Relaxed structures from a DFT study of these cases:
- N on O's site with added H near the interface of amorphous Al2O3 on β-Ga2O3(-201)
- N on O's site near the interface of amorphous Al2O3 on β-Ga2O3(-201)

They can include metastable forms and reference structures, such as a clean host or a free molecule. Learned potentials proposed many of the starting structures, and made any amorphous part.

A periodic cell (Al48Ga60HNO161), relaxed in r2SCAN:
271
Lattice="10.5862 0 0 0.3246 10.5813 0 0 0 25.3893" pbc="T T T"
Al 0.464 9.936 0.022
Ga 5.97 8.682 0.115
Ga 3.676 6.663 0.207
Ga 9.888 2.258 0.335
Ga 7.838 0.145 0.413
Ga 1.691 4.234 0.439
O 3.38 4.858 0.815
O 5.447 6.939 0.773
O 7.604 9.08 1.029
O 0.993 2.669 1.087
O 6.212 4.021 1.147
O 0.402 5.515 1.058
O 8.391 6.131 1.145
O 4.764 9.95 1.102
O 9.601 0.474 1.171
O 3.882 1.909 1.232
O 6.659 1.433 1.256
O 2.603 7.695 1.271
O 10.492 8.496 1.297
O 1.859 10.431 1.316
O 8.821 3.392 1.392
Ga 6.463 5.879 2.001
Ga 4.344 3.763 2.066
Ga 2.091 1.599 2.236
Ga 1.041 7.187 2.238
Ga 8.699 8.027 2.171
Ga 3.212 9.272 2.165
Ga 5.076 0.779 2.402
Ga 7.286 2.902 2.464
Ga 9.388 4.951 2.465
Ga 10.85 10.113 2.622
O 4.948 5.301 3.127
O 7.127 7.351 3.124
O 2.78 3.208 3.168
O 9.905 6.714 3.237
O 3.34 0.389 3.316
O 5.511 2.523 3.298
O 7.674 4.639 3.352
O 2.079 6.025 3.41
O 4.285 8.175 3.384
O 1.482 8.831 3.408
O 9.26 9.457 3.433
O 0.643 1.072 3.49
O 10.536 3.93 3.547
O 6.459 10.256 3.511
O 8.34 1.774 3.579
Ga 3.786 6.491 3.947
Ga 5.989 8.52 3.968
Ga 7.805 0.11 4.146
Ga 10.024 2.269 4.126
Ga 1.668 4.358 4.064
Ga 5.368 2.688 5.122
Ga 9.766 6.878 5.115
Ga 3.226 0.514 5.182
Ga 7.568 4.793 5.206
Ga 1.352 8.967 5.255
O 7.064 3.1 5.734
O 9.289 5.194 5.707
O 0.864 7.268 5.724
O 3.05 9.428 5.738
O 4.936 0.993 5.771
O 5.798 8.662 5.828
O 1.502 4.482 5.929
O 3.66 6.592 5.854
O 8.61 8.048 5.875
O 7.674 0.341 5.97
O 2.082 1.704 5.984
O 9.901 2.393 5.976
O 4.238 3.843 5.954
O 6.432 5.977 5.973
O 10.761 10.161 6.015
Ga 8.178 2.036 6.931
Ga 4.863 5.409 6.944
Ga 4.07 8.325 6.931
Ga 6.271 10.247 6.893
Ga 0.507 1.121 6.998
Ga 2.675 3.258 6.975
Ga 10.3 4.151 6.988
Ga 1.898 6.228 6.954
Ga 7.103 7.5 7.014
Ga 9.183 9.56 7.043
H 5.823 1.763 7.174
O 6.412 1.62 7.943
N 7.473 9.21 7.949
O 4.669 9.89 7.93
O 9.295 0.819 8.018
O 0.92 2.898 7.997
O 8.731 3.56 7.985
O 3.11 5.013 7.994
O 0.368 5.646 8.012
O 5.246 7.111 7.982
O 2.524 7.764 7.958
O 1.539 0.067 8.236
O 3.718 2.204 8.225
O 5.894 4.369 8.239
O 8.132 6.376 8.224
O 10.307 8.497 8.226
Ga 3.246 0.502 8.768
Ga 7.604 4.74 8.825
Ga 9.803 6.839 8.814
Ga 1.398 8.954 8.785
Ga 5.28 2.814 8.933
Ga 5.178 7.241 9.849
Ga 7.352 9.348 9.8
Ga 9.195 0.903 9.879
Ga 0.792 3.043 9.86
Ga 2.965 5.167 9.866
O 0.306 1.36 10.421
O 2.498 3.471 10.416
O 4.664 5.575 10.457
O 6.855 7.677 10.46
O 9.037 9.811 10.453
O 3.129 0.645 10.63
O 8.012 2.114 10.617
O 10.208 4.237 10.627
O 4.006 8.437 10.613
O 1.263 9.096 10.643
O 6.198 10.576 10.614
O 5.279 2.792 10.739
O 7.463 4.883 10.688
O 1.814 6.35 10.663
O 9.667 6.989 10.677
Ga 1.355 0.274 11.631
Ga 4.653 9.98 11.615
Ga 6.487 1.506 11.67
Ga 3.515 2.415 11.714
Ga 8.657 3.654 11.664
Ga 0.249 5.767 11.694
Ga 7.886 6.636 11.72
Ga 2.456 7.88 11.667
Ga 10.08 8.739 11.675
Ga 5.69 4.544 11.767
O 10.717 10.282 12.649
O 4.73 1.171 12.73
O 1.973 1.805 12.656
O 4.115 3.962 12.711
O 6.326 6.07 12.739
O 8.536 8.164 12.693
O 2.882 9.614 12.67
O 9.705 2.576 12.833
O 6.93 3.295 12.756
O 9.115 5.41 12.779
O 0.687 7.536 12.789
O 5.678 8.918 12.843
O 7.524 0.446 12.86
O 1.292 4.68 12.854
O 3.459 6.851 12.952
Ga 9.226 0.895 13.362
Ga 0.808 3.006 13.399
Ga 7.368 9.345 13.419
Ga 2.949 5.166 13.476
Ga 5.153 7.281 13.477
Al 2.79 9.736 14.439
Al 4.667 1.208 14.533
Al 6.887 3.378 14.552
Al 9.135 5.496 14.603
Al 0.559 7.645 14.602
O 6.294 1.758 15.012
O 4.446 10.151 14.952
O 8.545 3.874 15.086
O 0.186 5.976 15.118
O 1.294 0.25 15.152
O 9.086 0.986 15.196
O 0.734 2.922 15.227
O 5.664 4.529 15.219
O 2.163 8.238 15.161
O 2.875 5.058 15.282
O 8.01 6.678 15.323
O 5.327 7.374 15.323
O 7.262 9.49 15.262
O 3.522 2.311 15.361
O 9.985 8.758 15.402
Al 6.429 6.071 15.927
Al 1.854 1.72 16.016
Al 7.306 0.671 16.119
Al 4.06 3.898 16.103
Al 9.639 2.734 16.221
Al 5.56 9.054 16.171
Al 10.499 10.356 16.18
Al 8.457 8.294 16.428
Al 1.354 5.158 16.453
Al 2.34 8.311 16.967
O 5.644 0.128 17.068
O 0.108 1.378 17.131
O 7.972 2.254 17.076
O 10.473 4.179 17.191
O 8.723 10.2 17.239
O 1.503 6.784 17.348
O 6.746 8.078 17.341
O 3.947 9.048 17.266
O 2.641 4.167 17.437
O 6.926 5.245 17.4
O 1.038 9.458 17.457
O 2.605 1.037 17.552
O 5.09 3.51 17.67
O 9.309 7.19 17.705
Al 4.091 0.141 17.92
Al 6.97 3.402 18.097
Al 1.078 0.428 18.29
Al 8.208 5.94 18.365
Al 3.806 4.11 18.727
Al 0.325 7.421 18.688
Al 7.792 0.539 18.817
Al 10.214 4.102 18.923
O 8.461 4.252 18.992
Al 6.625 8.27 19.113
O 6.62 1.91 19.174
O 10.703 5.744 19.557
O 2.102 7.904 19.626
O 4.364 0.44 19.669
O 4.172 5.558 19.661
O 7.479 6.804 19.722
O 4.922 8.335 19.714
O 7.541 9.633 19.707
O 9.143 0.685 19.888
O 0.462 2.869 19.86
O 10.297 8.582 19.922
O 1.167 0.168 19.959
O 3.486 2.935 20.007
Al 3.606 7.172 20.113
Al 5.21 2.06 20.28
Al 1.937 3.065 20.822
Al 4.409 9.708 20.795
Al 10.527 1.271 20.9
Al 1.228 9.099 20.851
Al 9.053 9.603 20.863
O 5.814 3.716 20.969
Al 5.03 5.295 21.337
Al 0.327 5.82 21.304
Al 7.986 6.493 21.393
O 1.664 4.657 21.671
O 9.242 5.236 21.836
O 4.086 6.857 21.801
O 2.912 9.423 21.769
O 8.643 8.03 21.923
O 10.598 10.236 21.921
O 5.393 1.471 21.978
O 1.572 1.819 21.956
O 0.905 7.324 22
O 6.408 6.235 22.076
O 5.542 9.312 22.083
O 9.496 2.206 22.232
O 8.141 10.547 22.317
Al 6.157 0.064 22.744
Al 5.609 3.133 22.76
O 4.292 4.407 22.767
Al 5.483 7.638 22.823
Al 8.894 3.732 22.889
Al 9.26 0.643 23.21
Al 2.65 4.757 23.169
O 7.197 3.7 23.487
Al 3.104 9.408 23.556
Al 1.74 1.717 23.677
Al 0.979 7.369 23.733
Al 8.626 8.287 23.672
O 6.917 7.959 23.99
O 3.055 0.528 24.101
O 2.064 3.403 24.151
O 2.196 6.132 24.212
O 9.867 7.037 24.235
O 4.267 8.156 24.187
O 1.526 8.951 24.26
O 0.24 1.025 24.357
O 5.274 2.418 24.408
O 9.763 4.136 24.399
O 9.413 9.725 24.401
O 6.195 10.495 24.499
O 8.263 1.667 24.671
Al 4.49 0.972 25.137
Al 6.827 2.877 25.138
Al 9.586 5.649 25.286

A periodic cell (Al48Ga60HNO161, charge +1, net moment 1 μB), relaxed in r2SCAN:
271
Lattice="10.5862 0 0 0.3246 10.5813 0 0 0 25.3893" pbc="T T T"
Al 0.461 9.941 0.014
Ga 5.977 8.685 0.117
Ga 3.686 6.667 0.2
Ga 9.882 2.264 0.328
Ga 7.83 0.147 0.403
Ga 1.69 4.251 0.415
O 3.377 4.867 0.821
O 5.451 6.952 0.796
O 0.983 2.692 1.082
O 6.219 4.03 1.136
O 0.396 5.522 1.075
O 7.601 9.088 1.051
O 4.767 9.952 1.098
O 9.591 0.474 1.177
O 3.878 1.919 1.216
O 8.393 6.146 1.16
O 6.655 1.432 1.264
O 2.62 7.689 1.286
O 10.491 8.492 1.31
O 1.844 10.432 1.298
O 8.833 3.392 1.412
Ga 6.47 5.883 2.005
Ga 4.344 3.769 2.061
Ga 3.216 9.28 2.142
Ga 2.078 1.61 2.193
Ga 1.048 7.183 2.235
Ga 8.703 8.021 2.165
Ga 5.071 0.8 2.388
Ga 7.283 2.905 2.452
Ga 9.403 4.946 2.466
Ga 10.849 10.114 2.614
O 4.952 5.308 3.131
O 2.778 3.203 3.173
O 7.14 7.358 3.164
O 3.303 0.387 3.255
O 5.506 2.551 3.289
O 7.676 4.645 3.339
O 9.904 6.717 3.259
O 2.079 6.037 3.441
O 4.292 8.2 3.429
O 1.498 8.836 3.398
O 0.643 1.075 3.487
O 9.272 9.44 3.465
O 6.443 10.276 3.517
O 8.331 1.781 3.597
O 10.529 3.938 3.587
Ga 3.796 6.499 3.947
Ga 6 8.542 3.976
Ga 7.802 0.112 4.109
Ga 10.022 2.266 4.141
Ga 1.673 4.357 4.072
Ga 3.099 0.572 5.082
Ga 5.338 2.739 5.121
Ga 9.758 6.889 5.119
Ga 7.559 4.776 5.176
Ga 1.401 8.959 5.231
O 4.805 1.05 5.602
O 7.042 3.1 5.722
O 9.246 5.231 5.735
O 3.076 9.473 5.743
O 0.839 7.306 5.754
O 2.019 1.759 5.949
O 4.189 3.889 5.922
O 1.479 4.513 5.943
O 6.389 5.963 5.914
O 3.673 6.645 5.87
O 5.909 8.748 5.9
O 7.655 0.245 5.967
O 9.846 2.397 5.996
O 8.603 8.058 5.975
O 10.813 10.192 5.959
Ga 6.137 10.579 6.737
Ga 4.835 5.397 6.942
Ga 7.045 7.442 6.914
Ga 4.091 8.367 6.934
Ga 9.286 9.596 6.914
Ga 0.499 1.162 6.997
Ga 8.096 2.063 6.977
Ga 2.663 3.276 6.976
Ga 10.278 4.166 6.988
Ga 1.887 6.251 6.963
O 6.501 1.455 7.915
O 4.762 9.934 7.921
O 9.287 0.778 7.998
O 0.9 2.913 7.995
O 8.708 3.594 7.998
O 3.101 5.044 7.988
O 0.332 5.684 8.006
O 5.305 7.163 7.968
O 2.529 7.804 7.954
O 1.559 0.072 8.201
O 3.723 2.197 8.179
O 5.888 4.334 8.196
O 8.061 6.46 8.224
O 10.264 8.549 8.214
N 7.531 9.397 8.24
H 7.51 10.436 8.322
Ga 3.256 0.515 8.764
Ga 5.396 2.661 8.786
Ga 7.566 4.781 8.814
Ga 9.768 6.872 8.808
Ga 1.384 8.978 8.785
Ga 5.162 7.244 9.847
Ga 9.2 0.897 9.874
Ga 0.786 3.038 9.862
Ga 2.975 5.147 9.865
Ga 7.358 9.28 10.16
O 0.315 1.34 10.389
O 2.494 3.456 10.385
O 4.674 5.573 10.42
O 6.844 7.585 10.499
O 9.085 9.797 10.478
O 3.127 0.635 10.617
O 8.02 2.09 10.613
O 5.292 2.761 10.644
O 10.206 4.231 10.621
O 4.01 8.45 10.6
O 1.268 9.088 10.639
O 7.468 4.867 10.679
O 1.824 6.341 10.654
O 9.67 6.985 10.669
O 6.177 10.566 10.678
Ga 1.353 0.277 11.635
Ga 8.664 3.628 11.648
Ga 6.472 1.534 11.686
Ga 3.526 2.408 11.664
Ga 5.691 4.52 11.714
Ga 0.26 5.753 11.681
Ga 2.468 7.865 11.659
Ga 10.116 8.713 11.714
Ga 4.622 9.988 11.667
Ga 7.893 6.579 11.775
O 1.976 1.809 12.625
O 4.717 1.178 12.73
O 6.925 3.272 12.734
O 4.118 3.954 12.653
O 6.319 6.024 12.748
O 8.509 8.177 12.655
O 2.884 9.606 12.67
O 10.726 10.279 12.653
O 7.526 0.428 12.841
O 9.713 2.561 12.816
O 1.299 4.668 12.838
O 9.124 5.401 12.781
O 0.691 7.525 12.795
O 5.689 8.89 12.835
O 3.468 6.836 12.934
Ga 9.222 0.887 13.365
Ga 0.815 2.996 13.396
Ga 2.961 5.146 13.462
Ga 5.16 7.255 13.483
Ga 7.362 9.344 13.455
Al 2.792 9.728 14.448
Al 4.662 1.205 14.538
Al 6.884 3.371 14.542
Al 9.141 5.484 14.614
Al 0.568 7.633 14.62
O 4.454 10.14 14.939
O 6.297 1.748 14.996
O 1.297 0.247 15.143
O 8.545 3.861 15.068
O 0.192 5.962 15.114
O 9.083 0.976 15.194
O 0.733 2.914 15.219
O 5.663 4.519 15.21
O 2.171 8.229 15.164
O 2.879 5.045 15.265
O 8.01 6.671 15.311
O 5.33 7.365 15.324
O 7.263 9.483 15.277
O 3.519 2.307 15.358
O 9.983 8.75 15.398
Al 6.432 6.06 15.925
Al 1.85 1.714 16.016
Al 7.301 0.675 16.13
Al 4.062 3.892 16.104
Al 9.638 2.727 16.219
Al 5.557 9.046 16.181
Al 10.496 10.349 16.182
Al 8.458 8.291 16.44
Al 1.358 5.149 16.452
Al 2.342 8.305 16.977
O 5.639 0.13 17.061
O 0.108 1.374 17.125
O 7.968 2.255 17.064
O 10.473 4.171 17.184
O 8.723 10.198 17.243
O 1.499 6.778 17.341
O 6.746 8.074 17.345
O 3.949 9.047 17.264
O 2.646 4.167 17.431
O 6.933 5.237 17.394
O 2.603 1.034 17.549
O 1.038 9.455 17.452
O 5.092 3.506 17.666
O 9.308 7.182 17.703
Al 4.091 0.142 17.923
Al 6.972 3.396 18.096
Al 1.076 0.425 18.289
Al 8.209 5.931 18.367
Al 3.81 4.109 18.725
Al 0.324 7.411 18.688
Al 7.791 0.527 18.827
Al 10.214 4.092 18.918
O 8.462 4.242 18.99
Al 6.624 8.26 19.119
O 6.622 1.902 19.168
O 10.702 5.736 19.551
O 2.102 7.898 19.615
O 4.365 0.436 19.67
O 4.174 5.557 19.659
O 7.479 6.794 19.723
O 4.921 8.332 19.718
O 7.54 9.623 19.713
O 9.143 0.677 19.893
O 0.464 2.859 19.854
O 10.297 8.574 19.921
O 1.167 0.161 19.957
O 3.488 2.93 20
Al 3.604 7.168 20.114
Al 5.211 2.056 20.275
Al 1.939 3.058 20.814
Al 1.229 9.093 20.846
Al 4.408 9.704 20.797
Al 10.53 1.265 20.899
Al 9.056 9.593 20.864
O 5.815 3.714 20.961
Al 5.032 5.293 21.333
Al 0.329 5.813 21.298
Al 7.987 6.486 21.394
O 1.665 4.65 21.663
O 9.245 5.233 21.838
O 4.083 6.852 21.803
O 2.909 9.414 21.767
O 8.643 8.024 21.923
O 10.6 10.23 21.924
O 5.397 1.468 21.974
O 1.572 1.813 21.95
O 0.908 7.316 21.996
O 6.408 6.233 22.078
O 5.533 9.31 22.094
O 9.498 2.204 22.235
O 8.143 10.538 22.322
Al 6.158 0.062 22.741
Al 5.611 3.132 22.748
O 4.295 4.404 22.763
Al 5.482 7.631 22.823
Al 8.897 3.732 22.888
Al 9.262 0.641 23.204
Al 2.652 4.755 23.158
O 7.198 3.704 23.479
Al 3.101 9.399 23.552
Al 1.74 1.713 23.669
Al 0.976 7.364 23.727
Al 8.624 8.291 23.666
O 6.917 7.958 23.996
O 3.055 0.521 24.096
O 2.068 3.399 24.144
O 2.182 6.116 24.22
O 9.864 7.041 24.239
O 4.263 8.142 24.194
O 1.525 8.943 24.263
O 0.238 1.026 24.358
O 5.274 2.419 24.399
O 9.757 4.14 24.41
O 9.408 9.727 24.408
O 6.205 10.498 24.503
O 8.259 1.678 24.677
Al 4.489 0.976 25.124
Al 6.823 2.889 25.123
Al 9.581 5.657 25.289

A periodic cell (Al48Ga60HNO161), relaxed in r2SCAN:
271
Lattice="10.5862 0 0 0.3246 10.5813 0 0 0 25.3893" pbc="T T T"
Al 0.454 9.939 0.019
Ga 5.965 8.684 0.117
Ga 3.675 6.661 0.208
Ga 9.873 2.26 0.339
Ga 7.82 0.149 0.408
Ga 1.686 4.239 0.437
O 3.373 4.86 0.82
O 5.443 6.944 0.778
O 7.598 9.082 1.03
O 0.978 2.677 1.083
O 0.394 5.519 1.065
O 4.758 9.959 1.093
O 9.585 0.473 1.171
O 3.876 1.918 1.233
O 6.202 4.027 1.155
O 8.384 6.138 1.153
O 6.647 1.439 1.26
O 2.599 7.696 1.265
O 10.48 8.495 1.297
O 1.842 10.435 1.304
O 8.807 3.39 1.403
Ga 6.452 5.887 2.014
Ga 4.336 3.766 2.082
Ga 3.206 9.278 2.15
Ga 2.074 1.606 2.225
Ga 1.034 7.187 2.229
Ga 8.685 8.026 2.173
Ga 5.063 0.798 2.413
Ga 7.266 2.903 2.476
Ga 9.378 4.948 2.469
Ga 10.837 10.117 2.617
O 4.936 5.312 3.128
O 7.117 7.362 3.145
O 2.76 3.213 3.164
O 9.891 6.717 3.247
O 3.312 0.391 3.288
O 5.5 2.536 3.326
O 7.664 4.645 3.352
O 2.065 6.032 3.418
O 4.276 8.184 3.388
O 1.481 8.831 3.386
O 9.257 9.447 3.446
O 0.625 1.08 3.482
O 6.449 10.256 3.498
O 8.323 1.768 3.591
O 10.517 3.932 3.566
Ga 3.776 6.498 3.95
Ga 5.971 8.532 4
Ga 7.788 0.102 4.136
Ga 10.006 2.266 4.146
Ga 1.655 4.361 4.069
Ga 3.192 0.534 5.146
Ga 9.761 6.886 5.115
Ga 5.376 2.679 5.184
Ga 7.559 4.783 5.202
Ga 1.384 8.957 5.223
O 4.899 0.982 5.686
O 7.081 3.094 5.734
O 9.265 5.218 5.722
O 0.849 7.288 5.729
O 3.062 9.441 5.715
O 4.225 3.862 5.945
O 1.488 4.497 5.934
O 3.654 6.61 5.857
O 8.626 8.075 5.933
O 5.829 8.691 5.862
O 7.705 0.259 5.984
O 2.067 1.73 5.962
O 9.871 2.397 5.996
O 6.413 5.973 5.952
O 10.81 10.186 5.955
Ga 7.082 7.492 6.942
Ga 4.08 8.354 6.909
Ga 9.266 9.607 6.927
Ga 6.257 10.545 6.944
Ga 0.507 1.154 6.976
Ga 8.107 2.047 7.011
Ga 2.68 3.269 6.975
Ga 10.288 4.16 6.99
Ga 4.85 5.403 6.957
Ga 1.893 6.244 6.956
O 2.495 7.804 7.932
O 4.644 9.93 7.915
O 9.296 0.762 7.996
O 6.533 1.5 7.975
O 0.915 2.911 7.994
O 8.739 3.572 8.017
O 3.097 5.031 7.99
O 0.345 5.679 8.002
O 5.224 7.114 7.992
N 7.227 9.178 8.069
O 1.509 0.082 8.22
O 3.712 2.205 8.211
O 5.889 4.338 8.22
O 8.091 6.399 8.21
O 10.228 8.549 8.217
H 6.238 8.982 8.28
Ga 3.209 0.524 8.763
Ga 5.391 2.667 8.797
Ga 7.579 4.752 8.818
Ga 9.766 6.858 8.798
Ga 1.357 8.973 8.767
Ga 9.208 0.914 9.856
Ga 0.796 3.047 9.857
Ga 2.987 5.149 9.86
Ga 5.191 7.228 9.867
Ga 7.417 9.346 9.955
O 0.317 1.36 10.409
O 2.498 3.466 10.408
O 4.678 5.569 10.453
O 6.872 7.656 10.487
O 9.099 9.818 10.463
O 3.13 0.636 10.624
O 8.043 2.107 10.627
O 10.22 4.241 10.627
O 4.029 8.437 10.615
O 1.272 9.089 10.631
O 5.298 2.766 10.661
O 7.476 4.879 10.685
O 1.837 6.341 10.658
O 9.681 6.993 10.665
O 6.212 10.561 10.654
Ga 1.366 0.279 11.63
Ga 4.656 9.98 11.633
Ga 6.49 1.524 11.659
Ga 3.54 2.408 11.669
Ga 8.675 3.647 11.656
Ga 5.706 4.518 11.725
Ga 0.27 5.764 11.679
Ga 7.9 6.615 11.744
Ga 2.477 7.872 11.652
Ga 10.116 8.728 11.696
O 1.993 1.808 12.642
O 4.734 1.171 12.722
O 6.937 3.283 12.741
O 4.133 3.949 12.679
O 6.333 6.044 12.739
O 8.543 8.173 12.681
O 2.891 9.607 12.666
O 10.738 10.282 12.655
O 7.534 0.445 12.849
O 9.722 2.578 12.833
O 1.305 4.679 12.85
O 9.129 5.41 12.778
O 0.701 7.53 12.788
O 5.69 8.906 12.85
O 3.472 6.844 12.945
Ga 9.235 0.896 13.354
Ga 0.83 3.002 13.394
Ga 7.376 9.349 13.425
Ga 2.972 5.151 13.459
Ga 5.168 7.264 13.475
Al 2.799 9.732 14.437
Al 4.671 1.208 14.524
Al 6.891 3.374 14.539
Al 9.145 5.49 14.603
Al 0.571 7.639 14.604
O 4.455 10.15 14.947
O 6.301 1.755 15.003
O 1.304 0.247 15.149
O 8.549 3.869 15.078
O 0.196 5.971 15.116
O 9.093 0.984 15.191
O 0.745 2.919 15.222
O 5.671 4.523 15.213
O 2.174 8.235 15.159
O 2.886 5.05 15.268
O 8.018 6.674 15.317
O 5.336 7.369 15.321
O 7.271 9.488 15.264
O 3.53 2.308 15.359
O 9.994 8.754 15.399
Al 6.438 6.065 15.921
Al 1.862 1.717 16.013
Al 7.312 0.671 16.116
Al 4.068 3.896 16.099
Al 9.646 2.729 16.215
Al 5.566 9.051 16.169
Al 10.507 10.354 16.175
Al 1.363 5.154 16.446
Al 8.465 8.294 16.428
Al 2.348 8.309 16.966
O 5.651 0.128 17.066
O 0.115 1.376 17.126
O 7.977 2.251 17.073
O 10.479 4.175 17.185
O 8.731 10.199 17.236
O 1.51 6.782 17.344
O 6.753 8.079 17.34
O 3.955 9.047 17.263
O 2.649 4.168 17.43
O 6.933 5.244 17.396
O 1.045 9.456 17.454
O 2.611 1.036 17.55
O 5.095 3.511 17.667
O 9.314 7.188 17.703
Al 4.098 0.141 17.918
Al 6.976 3.401 18.093
Al 1.083 0.426 18.288
Al 8.211 5.941 18.363
Al 3.811 4.111 18.724
Al 0.33 7.42 18.687
Al 7.795 0.54 18.814
Al 10.218 4.101 18.917
O 8.465 4.252 18.988
Al 6.627 8.27 19.112
O 6.624 1.912 19.172
O 10.706 5.743 19.554
O 2.103 7.904 19.623
O 4.368 0.44 19.668
O 4.174 5.558 19.659
O 7.482 6.804 19.721
O 4.924 8.337 19.713
O 7.544 9.633 19.704
O 9.144 0.687 19.886
O 0.465 2.869 19.858
O 10.299 8.582 19.92
O 1.168 0.169 19.957
O 3.487 2.936 20.003
Al 3.608 7.173 20.111
Al 5.213 2.062 20.28
Al 1.939 3.064 20.82
Al 1.228 9.1 20.849
Al 4.41 9.709 20.796
Al 10.527 1.273 20.899
Al 9.054 9.604 20.861
O 5.814 3.717 20.97
Al 5.029 5.296 21.338
Al 0.327 5.819 21.302
Al 7.986 6.494 21.393
O 1.664 4.656 21.669
O 9.241 5.238 21.836
O 4.085 6.858 21.799
O 2.911 9.424 21.768
O 8.641 8.033 21.923
O 10.597 10.239 21.919
O 5.392 1.473 21.978
O 1.571 1.82 21.956
O 0.903 7.323 21.998
O 6.407 6.237 22.075
O 5.541 9.315 22.085
O 9.493 2.21 22.233
O 8.14 10.551 22.313
Al 6.157 0.068 22.744
Al 5.606 3.134 22.762
O 4.289 4.408 22.767
Al 5.481 7.639 22.824
Al 8.889 3.735 22.893
Al 9.257 0.646 23.209
Al 2.647 4.756 23.169
O 7.191 3.706 23.491
Al 3.099 9.409 23.556
Al 1.735 1.717 23.678
Al 0.975 7.369 23.731
Al 8.622 8.289 23.672
O 6.913 7.961 23.991
O 3.053 0.53 24.101
O 2.06 3.404 24.151
O 2.189 6.129 24.212
O 9.862 7.039 24.235
O 4.264 8.157 24.186
O 1.52 8.952 24.257
O 0.233 1.027 24.356
O 5.27 2.42 24.409
O 9.753 4.142 24.406
O 9.406 9.728 24.398
O 6.201 10.5 24.501
O 8.255 1.673 24.673
Al 4.488 0.972 25.143
Al 6.818 2.886 25.146
Al 9.578 5.656 25.291
